Simulation summary

Formula, Symmetry, Case, Theory, Remark, E_form [eV]
TiHfCN, "R3m, #160", "neutral vacancy on the carbon sublattice, 28-atom cell, μi = μi(pure element)", PBE, doubtful: it includes the strain energy of another functional's geometry, 1.4
Sc2PbSnO6, "R3, #146", "neutral vacancy on the scandium sublattice (site 1 of 2), 30-atom cell, μi = μi(pure element)", rVV10, doubtful: it includes the strain energy of another functional's geometry, 9.9
SnPbSi6, "R3m, #160", "neutral antisite silicon on the tin sublattice, 32-atom cell, μi = μi(pure element)", revPBE, doubtful: it includes the strain energy of another functional's geometry, -0.4
rhombohedral Sb2Te3, -, "neutral native tellurium interstitial, 35-atom host supercell, Sb-rich regime", optB88-vdW, doubtful: it includes the strain energy of another functional's geometry, 3.0
YCI, C2/m, "neutral Y vacancy, 24-atom cell, from the pure elements", LDA, doubtful: it includes the strain energy of another functional's geometry, 4.7
GaAl3PAs3, "Pm, #6", "neutral vacancy on the arsenic sublattice (next to 3 Al and 1 Ga), 32-atom cell, μi = μi(pure element)", LDA, doubtful: it includes the strain energy of another functional's geometry, 3.8
LiBiSe2, R-3m, "neutral Se-on-Bi antisite, 28-atom cell, from the pure elements", LAK, doubtful: it includes the strain energy of another functional's geometry, 3.2
γ-Ge3N4, -, "neutral vacancy on the germanium sublattice (4-fold site), 28-atom host supercell, N-rich regime", PBE, doubtful: it includes the strain energy of another functional's geometry, 8.2
Sb2SeTe2, P1, "neutral Se interstitial, 30-atom cell, from the pure elements", r2SCAN, doubtful: it includes the strain energy of another functional's geometry, 0.8
rocksalt AgBr, "Fm-3m, #225", "neutral native silver interstitial, 32-atom host supercell, Ag-rich regime", revTPSS, doubtful: it includes the strain energy of another functional's geometry, 1.7
Pb2ZrTiO6, "Pmm2, #25", "neutral vacancy on the oxygen sublattice (next to 2 Zr), 30-atom cell, μi = μi(pure element)", MACE-MPA-0 (machine-learned potential), doubtful: it relaxed to a cell whose proportions differ from the given one's by over 8%, 5.3
CsCl-type MnHg, -, "neutral antisite manganese on the mercury sublattice, 32-atom host supercell, Hg-rich regime", PW91, doubtful: it includes the strain energy of another functional's geometry, 1.1